Li3BiO4 in I-43m by G0W0+BSE → binding energy of the lowest direct exciton 0.764 eV, refractive index at 589 nm with excitons 2.115
Sr4Hf3RuO12 in P4/mmm, tetragonal by hybrid DFT (HSE06) → computed band gap 0.00 eV
Fe2PtPd4Ni5 in Pm, monoclinic by EAM (force field) → volume 12.7 Å³/atom
La2P4O8BrCl in I4/mmm by DFT-PBEsol → volume 13.7 Å³/atom
RbAgC2 in P42/mmc, tetragonal, lattice parameters set to CsAgC2 values by HSE12s → computed smallest direct gap 3.925 eV, median energy of the optical transitions 7.520 eV
MgAuP in P63/mmc, hexagonal by DFT-PBEsol → density of states within about 0.2 eV of the Fermi level 0.201 states/eV per atom
CdHg2ZnTe4 in P-4m2 by hybrid DFT (HSE06) → elastic constant C33 56.05 GPa, elastic constant C44 23.25 GPa, Poisson's ratio (Hill average) 0.322, longitudinal speed of sound in a polycrystal 3.100 km/s, transverse speed of sound in a polycrystal 1.589 km/s, elastic Debye temperature 164.2 K
tungsten oxytetrabromide (WOBr4) in I4, tetragonal, (001) biaxial strain, ε = -2.25% by B3PW91 → computed smallest direct gap 2.067 eV